First-principles data

Crystal; Symmetry; Case; Functional; Remark; Result
Fe2SiO3Se; Pbcm; -; r2SCAN+rVV10; -; cell volume per atom 13.4 Å³/atom
Ba12Zn7N6; P-3; no spin; r²SCAN; -; cell volume per atom 28.2 Å³/atom
TlAuS2; Cmcm; -; r²SCAN; -; E_form -0.21 eV atom⁻¹
Ni2ZrO5; P21/c; -; r2SCAN+U; -; "ρ_calc 5.91 g/cm³; decomposition energy (negative if stable) 95 meV atom⁻¹; density of states at the Fermi level 0.11 per eV per atom"
Sc2BiTe; Pbcm; -; r²SCAN; -; "modulus of rigidity 39 GPa; Young's modulus 98 GPa"
ThOTe; P4/nmm; (001) slab; r2SCAN+rVV10; -; ionisation energy 5.70 eV
FeSi; P21/c; (010) surface; r²SCAN; -; E_surf 1.95 J m-2
TiMn3RuP4; P21/m; -; r2SCAN+rVV10; the magnetic order is undecided; "maximum local magnetic moment 3.08 μ_B; net magnetization 0.00 T; modulus of the electron spin polarization P(EF) 0.00 %; energy advantage of parallel spin alignment over the best alternative arrangement -26 meV per magnetic atom"